## CdHg2La [#225]
LDA results
longitudinal wave speed cL in a polycrystal: 3.016 km s⁻¹
S-wave velocity of the polycrystalline material: 1.348 km s⁻¹
Debye temperature derived from elastic moduli: 157.6 K

## Co3W [#223]
PET-OMat-S (machine-learned potential) results
longitudinal wave speed cL in a polycrystal: 4.826 km s⁻¹
S-wave velocity of the polycrystalline material: 1.806 km s⁻¹
Debye temperature derived from elastic moduli: 266.1 K

## Ba2MnO6U [#225]
r2SCAN results
remark: doubtful: the cell is unstable against strain in DFT
longitudinal wave speed cL in a polycrystal: 5.111 km s⁻¹
S-wave velocity of the polycrystalline material: 2.758 km s⁻¹
Debye temperature derived from elastic moduli: 370.8 K

## Mg2Ta2O7 [Fd-3m]
MACE-MPA-0 (machine-learned potential) results
longitudinal wave speed cL in a polycrystal: 6.708 km s⁻¹
S-wave velocity of the polycrystalline material: 3.962 km s⁻¹
Debye temperature derived from elastic moduli: 563.4 K

## Au3V [#221], cell parameters taken from VPt3
r2SCAN results
remark: doubtful
longitudinal wave speed cL in a polycrystal: 4.490 km s⁻¹
S-wave velocity of the polycrystalline material: 1.611 km s⁻¹
Debye temperature derived from elastic moduli: 221.9 K

## Hf3GaC [Pm-3m]
r2SCAN results
longitudinal wave speed cL in a polycrystal: 4.732 km s⁻¹
S-wave velocity of the polycrystalline material: 2.616 km s⁻¹
Debye temperature derived from elastic moduli: 335.1 K

## AlCoRu2 [#123]
PBEsol results
longitudinal wave speed cL in a polycrystal: 6.454 km s⁻¹
S-wave velocity of the polycrystalline material: 3.428 km s⁻¹
Debye temperature derived from elastic moduli: 490.8 K

## MnRu4Si3 [#139]
r2SCAN results
longitudinal wave speed cL in a polycrystal: 6.974 km s⁻¹
S-wave velocity of the polycrystalline material: 3.790 km s⁻¹
Debye temperature derived from elastic moduli: 541.7 K

## double perovskite Ba2CoMoO6
MACE-MPA-0 (machine-learned potential) results
longitudinal wave speed cL in a polycrystal: 4.916 km s⁻¹
S-wave velocity of the polycrystalline material: 2.209 km s⁻¹
Debye temperature derived from elastic moduli: 307.7 K

## BaHLuTe2 [#123]
HSE06 results
longitudinal wave speed cL in a polycrystal: 3.584 km s⁻¹
S-wave velocity of the polycrystalline material: 2.056 km s⁻¹
Debye temperature derived from elastic moduli: 218.7 K

## AgMgPt4 [#216]
PET-OMat-S (machine-learned potential) results
longitudinal wave speed cL in a polycrystal: 3.804 km s⁻¹
S-wave velocity of the polycrystalline material: 1.674 km s⁻¹
Debye temperature derived from elastic moduli: 216.5 K

## MgNi4Ti [#216], cell parameters taken from MgZrNi4
SevenNet-l3i5 (machine-learned potential) results
longitudinal wave speed cL in a polycrystal: 5.348 km s⁻¹
S-wave velocity of the polycrystalline material: 2.753 km s⁻¹
Debye temperature derived from elastic moduli: 385.2 K